Computed values

InGaAs2(100) [zincblende (110)] covered by MoGe2(101)
functional: r²SCAN+rVV10
shortest distance across the interface: 2.46 Å
interfacial dipole: 0.46 eV

largely disordered AgAl on amorphous Al2O3 with 7 O/nm² between them
functional: DFT (r2SCAN)
remark: a learned potential made the glass
electrode work function (WF) after interface cleavage: 4.704 eV

V3B2 on H-terminated diamond(001)
functional: r²SCAN with HSE06 band edges
remark: this method failed its lab check
Schottky barrier Φ_n: 4.94 eV
Schottky barrier Φ_p: 0.36 eV

CoNi/a-HfO2 stack
functional: r²SCAN with HSE06 band edges
remark: a learned potential made the glass; doubtful
Schottky barrier Φ_p: 3.533 eV

ZnTe(110) covered by InGaAs2(100) [zincblende (110)]
functional: r²SCAN+rVV10
work of separation per unit interface area: 1.16 J/m^2
minimum film–substrate interatomic distance: 2.42 Å
interfacial dipole: 0.09 eV

Os on N-terminated diamond(001)
functional: r²SCAN with HSE06 band edges
remark: this method failed its lab check
Schottky barrier Φ_n: 2.84 eV
Schottky barrier Φ_p: 2.45 eV

largely disordered Zn3Ir/a-ZrO2 stack, with 7 interfacial O atoms per nm²
functional: DFT (r2SCAN)
remark: a learned potential made the glass
electrode work function (WF) after interface cleavage: 5.039 eV

AcBr3(10-10) covered by PtTe2(0001)
functional: r²SCAN+rVV10
remark: this method failed a lab check: work of separation
work of separation per unit area: 0.14 J/m^2

Y2Au on diamond(001)
functional: r²SCAN with HSE06 band edges
remark: this method failed its lab check
Schottky barrier Φ_n: 4.39 eV
Schottky barrier Φ_p: 0.91 eV

Zn0.75Mg0.25Te/CdS0.6875Te0.3125 on GaSb(001)
functional: HSE06+SOC
electron barrier from Zn0.75Mg0.25Te into CdS0.6875Te0.3125: -1.217 eV
hole barrier from Zn0.75Mg0.25Te into CdS0.6875Te0.3125: 0.375 eV
calculated E_g(Zn0.75Mg0.25Te): 2.140 eV
calculated E_g(CdS0.6875Te0.3125): 1.298 eV

TaPt3 on InP(110)
functional: DFT (r2SCAN)
interfacial energy: 0.74 J/m^2

Ti5Si3 on Si(001), with segregated C
functional: DFT (r2SCAN)
interfacial energy: 1.00 J/m^2

KDyS2(0001) covered by BaZnOS(011)
functional: r²SCAN+rVV10
work of separation per unit area: 0.81 J/m^2
shortest distance across the interface: 2.59 Å
interfacial dipole: 2.05 eV

Na2Se(110) deposited on Ag2O(110)
functional: r²SCAN+rVV10 with HSE06 band edges
hole barrier from Na2Se into Ag2O: -0.82 eV
electron barrier from Ag2O into Na2Se: 1.10 eV

largely disordered Cd3Al/a-Al2O3 stack, with 4.5 interfacial O atoms per nm²
functional: DFT (r2SCAN)
remark: a learned potential made the glass
electrode work function (WF) after interface cleavage: 4.898 eV

triclinic HfZrO4(110) [baddeleyite (110)] covered by Zn2V2O7(110)
functional: r²SCAN+rVV10
work of separation per unit area: 1.56 J/m^2
shortest distance across the interface: 1.90 Å
interfacial dipole: 1.00 eV

BaxSr1−xHfO3 (x = 0.5)/LaAlxLu1−xO3 (x = 0.25), coherently strained to (001)-oriented Ba0.5Sr0.5HfO3
functional: a dielectric-dependent hybrid+SOC
hole barrier from Ba0.5Sr0.5HfO3 into LaAl0.25Lu0.75O3: -0.833 eV
calculated E_g(Ba0.5Sr0.5HfO3): 6.000 eV
calculated E_g(LaAl0.25Lu0.75O3): 6.322 eV

LaOF(001) covered by tetragonal ZrO2(001)
functional: r²SCAN+rVV10
work of separation per unit area: 1.73 J/m^2
shortest distance across the interface: 2.15 Å
interfacial dipole: 0.56 eV

ZrIr3 on SiGe(001)
functional: r²SCAN with HSE06 band edges
remark: this method failed its lab check
Schottky barrier Φ_n: 0.62 eV
Schottky barrier Φ_p: 0.42 eV

F-43m BeTe(110) on P-4m2 Ga2AsP(100) [zincblende (110)], fit 3
functional: hybrid DFT (HSE06)
remark: this method missed its lab check
hole barrier from BeTe into Ga2AsP: -0.01 eV
electron barrier from Ga2AsP into BeTe: 0.60 eV

crystalline Ru3Ta/a-Al2O3 stack, with 4.5 interfacial O atoms per nm²
functional: r²SCAN with HSE06 band edges
remark: a learned potential made the glass; doubtful
Schottky barrier Φ_p: 3.94 eV

interstitial Cl at the SiO2/Si0.75Ge0.25(001) interface, 0.83·10¹⁴ at./cm²
functional: DFT (r2SCAN)
remark: another sort of site lies lower; a nearly equal site gives another shift; an idealized interface; this method failed its lab check
segregation energy E_seg from the Si0.75Ge0.25 interior: -1.95 eV

CsPbCl3(100) covered by PdS2(001)
functional: r²SCAN+rVV10
work of separation per unit area: 0.34 J/m^2
shortest distance across the interface: 3.36 Å
interfacial dipole: -0.07 eV

Mo3Ga/a-Al2O3 stack
functional: DFT (r2SCAN)
remark: a learned potential made the glass
electrode work function (WF) after interface cleavage: 4.195 eV
unrelaxed interfacial separation energy per unit area: 1.207 J/m^2